Calculated properties

## tetragonal BeLiAgS<sub>2</sub> (I-4m2, No. 119)
DFT (PBEsol) results
average volume per atom: 14.9 Å3/atom

## tetragonal ordered InSb<sub>0.5</sub>As<sub>0.5</sub> (P-4m2, No. 115)
DFT (PBEsol) results
average volume per atom: 31.4 Å3/atom

## hexagonal ordered YIn<sub>0.5</sub>Ga<sub>0.5</sub>O<sub>3</sub> (P-6m2, No. 187), on the lattice of Sc2InGaO6
DFT (PBEsol) results
theoretical E<sub>gap</sub>: 2.70 eV

## orthorhombic VK<sub>8</sub>O<sub>6</sub> (Cmc2<sub>1</sub>, No. 36)
PBE+U results
lattice parameter a: 12.27 Å
lattice parameter b: 7.119 Å
c-axis length: 14.74 Å